When TiWO5 (space group Amm2) (+2.4% biaxial strain in the (001) plane) is calculated with DFT (r2SCAN) (remark: doubtful), the density of electronic states g(E) within roughly 0.2 eV on either side of the Fermi level is 0.053 states/eV per atom and the E(ε) − E(0) is 23.61 meV/atom.
We ran DFT-PBEsol on ZrNbO4 (space group P21) (remark: doubtful) and found that its density of electronic states g(E) within roughly 0.4 eV on either side of the Fermi level is 0.396 states/eV per atom.